DFT results

Formula, Method, Remark, Formation energy (against SiH4(g) and H2(g)) [eV]
SiH3SiH2SiH2 adsorbed on Si-terminated tetragonal MoSi2(112), r2SCAN+rVV10//rev-vdW-DF2, the same calculation in rev-vdW-DF2 missed its lab check, -1.05